Task: estimate the r²SCAN+rVV10 result for a surface Si atom (bonded to 3 Si, and to N of the adsorbate; 0.4 Å below the adsorbate-free surface's top heavy atom) beside reacted SiH2(NHtBu)2 (split into C8H21N2Si (on Si) and H (on Si)) on bare Si(100) p(2×2) surface with tilted dimers (coverage 0.42 per nm²) (remark: other products may be lower).
Answer: shortest bond length Si-Si 2.35 Å, longest bond length Si-Si 2.39 Å and bond length Si-N (to the adsorbate) 1.95 Å